Computed values

Zr₂TaSb (space group P4/mmm) / PET-MAD-S 1.6 (machine-learned potential) / ΔEf: -0.38 eV per atom
LuTaS₄ (space group P2/m) / r2SCAN+rVV10 (remark: doubtful: it includes the strain energy of another functional's geometry) / ΔEf: -1.60 eV per atom
Ta₆RhSb (space group Pm3̄), (1,1) superlattice / r²SCAN / ΔEf: -0.17 eV per atom
MnVRh₂ (space group P4/mmm), (4,4) superlattice / MACE-MPA-0 (machine-learned potential) / ΔEf: -0.26 eV per atom
cubic antiperovskite Ba₃SnO / DFT-LDA / ΔEf: -1.75 eV per atom
AgInSeS (space group R3m), 1 + 1 superlattice / PET-OMat-S (machine-learned potential) / ΔEf: -0.34 eV per atom
ScAuCd (space group P4/mmm) / GGA-PBEsol / ΔEf: -0.53 eV per atom
Co₂Cu₃Pd₃ (space group Pmmn), (2,2) superlattice / MACE-MPA-0 (machine-learned potential) / ΔEf: 0.08 eV per atom
PtPdNiAl (space group Pmmm) / OFR2 (remark: doubtful: it includes the strain energy of another functional's geometry) / ΔEf: -0.60 eV per atom
Zr₈Co₂IrPt (space group P422), (1,1) superlattice / PET-OMat-S (machine-learned potential) / ΔEf: -0.50 eV per atom
Hf₂CuPd (space group P2₁/m), (4,4) superlattice / r²SCAN / ΔEf: -0.41 eV per atom
Sc₂Pt₂Pd₂ZnCd (space group P4̄m2), (2,2) superlattice / MACE-MPA-0 (machine-learned potential) / ΔEf: -0.86 eV per atom
aluminum monotelluride (AlTe) (space group P6₃/mmc) / DFT-LDA / ΔEf: -0.25 eV per atom
Co6NiPt (space group P4/mmm), 2 + 2 superlattice / HSE (remark: doubtful: it includes the strain energy of another functional's geometry) / ΔEf: -0.13 eV per atom
lithium metathioborate (LiBS₂) (space group I4̄2d) / MS-PBEl (remark: doubtful: it includes the strain energy of another functional's geometry) / ΔEf: -0.83 eV per atom
TaNb₅ (space group P3̄m1) / DFT-LDA (remark: doubtful: it includes the strain energy of another functional's geometry) / ΔEf: 0.02 eV per atom
Hf2ZrN (space group Cmmm) / DFT-LDA / ΔEf: -1.13 eV per atom
full-Heusler CrCo₂In / BEEF-vdW / ΔEf: 0.22 eV per atom
NbTiWCo (space group P4mm) / r2SCAN-L (remark: doubtful: it includes the strain energy of another functional's geometry) / ΔEf: -0.08 eV per atom
TaMoRu₂Si₂ (space group Pmm2), (1,1) superlattice / GGA-PBEsol / ΔEf: -0.48 eV per atom
CaAg₂Ge₂ (space group I4/mmm) / PET-MAD-S 1.6 (machine-learned potential) / ΔEf: -0.32 eV per atom
mercury(II) cyanamide (HgCN₂) (space group R3̄m) / PET-MAD-S 1.6 (machine-learned potential) / ΔEf: 0.41 eV per atom; vs lab value: HgCN2 (phase not stated): formation enthalpy = 276 kJ/mol (298 K)
Hf₂ZrTiC₂Si₂ (space group Pm), (1,1) superlattice / GGA-PBEsol / ΔEf: -0.83 eV per atom
Mg₂Y₃Zn (space group P3̄m1) / r²SCAN / ΔEf: -0.19 eV per atom
MnAsTe₂ (space group R3̄m), (2,2) superlattice / PET-OMat-S (machine-learned potential) / ΔEf: 0.05 eV per atom
TaMoRh₂ (space group P4/mmm), (4,4) superlattice / SevenNet-l3i5 (machine-learned potential) / ΔEf: -0.29 eV per atom
TiCrMn (space group I4mm) / GGA-PBEsol / ΔEf: -0.16 eV per atom
Zr2CuAsP (space group P3m1), 2 + 2 superlattice / GGA-PBEsol / ΔEf: -0.99 eV per atom
CaMgSn₂O₆ (space group C2/m), (2,2) superlattice / GGA-PBEsol / ΔEf: -2.16 eV per atom
Cr₃Co (space group Pm3̄n) / MACE-MPA-0 (machine-learned potential) / ΔEf: 0.07 eV per atom
ReMoB₂ (space group P2/c), (2,2) superlattice / GGA-PBEsol / ΔEf: -0.35 eV per atom
Nb3In (space group Pm-3n) / SG4 / ΔEf: -0.02 eV per atom